First-principles data

Within PBEsol, a substitutional Ge impurity at the Al site (Ge(Al)) in D03-ordered Fe₃Al (1 in 8) is found to have a N(E) within ~0.4 eV of EF of 1.008 states/eV per atom, a near-EF spin polarization of -17.84 % and a maximum site-projected spin moment of 2.387 Bohr magnetons.

Within LDA, orthorhombic Sr₂AgGa₄Ge₃ (C222, No. 21) is found to have a N(E) within ~0.4 eV of EF of 0.310 states/eV per atom.

Within PBEsol, Pd substituting for Ni (site 2 of 2) in Co7Ni2Cu (P3m1) (25% Pd) is found to have a N(E) within ~0.4 eV of EF of 0.920 states/eV per atom, a near-EF spin polarization of -57.97 %, a total spin magnetic moment of the cell of 25.21 Bohr magnetons and a maximum site-projected spin moment of 1.751 Bohr magnetons.

Within r2SCAN, a neutral interstitial O atom (Oᵢ) in rhombohedral Mn₂Ni₃Ge (R3̄m, No. 166) (24-atom cell) is found to have a N(E) within ~0.4 eV of EF of 0.490 states/eV per atom, a near-EF spin polarization of -10.78 %, a total spin magnetic moment of the cell of 35.44 Bohr magnetons and a maximum site-projected spin moment of 4.001 Bohr magnetons.

Within r2SCAN+SOC, a substitutional Si impurity at the Sb site (Si(Sb)) in tetragonal AgCuSb (P4/nmm, No. 129) (1 in 8) is found to have a N(E) within ~0.4 eV of EF of 0.316 states/eV per atom.

Within r2SCAN, a neutral missing Rb atom (V(Rb)) in tetragonal Rb₂NbBr₄I₂ (I4/mmm, No. 139) (36-atom cell) (remark: doubtful: a missing or small moment may come from starting with too little spin, or none) is found to have a N(E) within ~0.4 eV of EF of 0.755 states/eV per atom.

monoclinic Sc₃FeSi₃ (C2/m, No. 12) was studied in HSE06, where its N(E) within ~0.4 eV of EF equals 0.411 states/eV per atom.

trigonal Ta₂MoSe₄Te₂ (P3m1, No. 156) was studied in v2-sregTM, where its N(E) within ~0.4 eV of EF equals 0.595 states/eV per atom.

Within LDA, a neutral Mg-on-Rh antisite in MgRh3Zn2O8 (R-3m) (28-atom cell) is found to have a N(E) within ~0.4 eV of EF of 0.610 states/eV per atom.

rhombohedral B₁₃C₂ was studied in WC, where its N(E) within ~0.4 eV of EF equals 0.223 states/eV per atom.

Within HISS, Al substituting for Fe (site 6 of 6) in Fe11Co (P-6m2) (9.09% Al) is found to have a N(E) within ~0.4 eV of EF of 0.400 states/eV per atom, a near-EF spin polarization of -45.06 %, a total spin magnetic moment of the cell of 32.74 Bohr magnetons and a maximum site-projected spin moment of 3.251 Bohr magnetons.

Within HSE06, a neutral B vacancy in Mn3B2 (P4/mbm) (40-atom cell) is found to have a N(E) within ~0.4 eV of EF of 0.443 states/eV per atom, a near-EF spin polarization of -17.39 % and a maximum site-projected spin moment of 3.455 Bohr magnetons.

Within TM, monoclinic Sc₄SnGeS₂ (P2/m, No. 10) is found to have a N(E) within ~0.4 eV of EF of 0.543 states/eV per atom.

triclinic Hf₂Ta₃Mo₃C₈ (P1, No. 1) was studied in r2SCAN+SOC, where its N(E) within ~0.4 eV of EF equals 0.286 states/eV per atom.

A neutral Bi-on-Pt antisite defect (Bi(Pt)) (next to 4 Bi and 8 Pt) in tetragonal MgPt₆Bi (P4/mmm, No. 123) (32-atom cell) was studied in HSEsol, where its N(E) within ~0.4 eV of EF equals 0.467 states/eV per atom.

Within optB88-vdW, a neutral missing In atom (V(In)) (4-fold site) in tetragonal Ba₂AgIn₃Sn₄ (P4̄m2, No. 115) (30-atom cell) is found to have a N(E) within ~0.4 eV of EF of 0.377 states/eV per atom.

InGa3N2As2 (Cmm2) was studied in r2SCAN-L, where its N(E) within ~0.4 eV of EF equals 0.119 states/eV per atom.

A neutral Mg vacancy (next to 12 Mg) in Mg14NbGa (P-6m2) (32-atom cell) was studied in r2SCAN (remark: doubtful: the average over energy may be far from the value at the Fermi level itself, and can even change the other way), where its N(E) within ~0.4 eV of EF equals 0.427 states/eV per atom.

A neutral H interstitial in Mg14YSn (P-6m2) (32-atom cell) was studied in PBEsol, where its N(E) within ~0.4 eV of EF equals 0.487 states/eV per atom.

A substitutional Ru impurity at the Co site (Ru(Co)) in L21 TaCo₂Al (1 in 16) was studied in LDA, where its N(E) within ~0.4 eV of EF equals 0.795 states/eV per atom, its near-EF spin polarization equals -5.18 %, its total spin magnetic moment of the cell equals 9.869 Bohr magnetons and its maximum site-projected spin moment equals 0.923 Bohr magnetons.

A neutral missing N atom (V(N)) (site 3 of 3) in monoclinic Hf₂Zr₃C₂N₃ (Cm, No. 8) (30-atom cell) was studied in r2SCAN+SOC, where its N(E) within ~0.4 eV of EF equals 0.215 states/eV per atom.

A substitutional Sc impurity at the Fe site (Sc(Fe)) (site 1 of 4) in cubic Fe₁₃Ge₃ (Pm3̄m, No. 221) (1 in 26) was studied in r2SCAN, where its N(E) within ~0.4 eV of EF equals 0.622 states/eV per atom, its near-EF spin polarization equals -39.92 %, its total spin magnetic moment of the cell equals 63.17 Bohr magnetons and its maximum site-projected spin moment equals 2.811 Bohr magnetons.

tetragonal AuAg₂ (I4/mmm, No. 139) was studied in LDA, where its N(E) within ~0.4 eV of EF equals 0.273 states/eV per atom.

A neutral missing Ba atom (V(Ba)) in tetragonal BaAgIn₆ (P4/mmm, No. 123) (32-atom cell) was studied in r2SCAN, where its N(E) within ~0.4 eV of EF equals 0.335 states/eV per atom.